At the RPA, on RPBE's structures level, the Pd3 Se8(10-11) surface in R-3 shows an adsorption energy of H in the RPA of -0.11 eV.